DFT results

r2SCAN+rVV10 gives a short-circuited W(110)/Hf$_{0.5}$Zr$_{0.5}$O$_2$(001)/W(110) capacitor with a polar Pca2_1 film (8 cation planes thick, ordered alloy, bcc W strained to fit the film, abrupt single-domain model, polarization counted from cubic fluorite, with Ta in place of all the outermost cations and 1/2 O added for each outermost cation at its top interface, polarized toward the top interface, at the interface that the polarization points away from) (remark: not checked against measurements) an areal number density of film Hf to electrode W contacts of 15.1 per nm², a d$_{min}$(Hf_film–W_electrode) of 2.94 Å and an average Hf–W contact length (Hf in the film, W in the electrode) of 3.51 Å.